Compound; Space group; System; Functional; Remark; Result
HfNb2CN2; P3m1; -; SevenNet-0 (machine-learned potential); -; V/N 11 Å^3/atom
ZrGeO4; Cmmm; external pressure of 3 GPa; GW (G0W0@PBE); -; theoretical minimum vertical band gap 2.902 eV
gahnite (ZnAl2O4); -; +3% (001) biaxial strain; MACE-MPA-0 (machine-learned potential); -; "strain energy Es 13.44 meV per atom; avg. in-plane stress (+ = tension) 7.088 GPa"
ordered Mg0.4Zn0.6O; R-3m; +1% uniaxial deformation along [11-20]; GGA-PBE; -; effective mass of electrons 0.25 m₀
NaYIr5Ag5; Cmm2; -; GGA-PBE; -; N(E) within ~0.4 eV of EF 0.631 states/eV per atom
ordered In0.5Ga0.5Te; I4/mcm; -; rev-vdW-DF2; doubtful: it includes the strain energy of another functional's geometry; E_f -0.2 eV per atom
HfRuTiN3; Imm2; -; GGA-PBE; -; N(E) within ~0.2 eV of EF 0.379 states/eV per atom
Nb2C; Pnma; +0.8% uniaxial strain along [010]; GGA-PBEsol; -; "longest Nb bond length in the first coordination shell 2.213 angstrom; avg. transverse strain εT -0.199 %"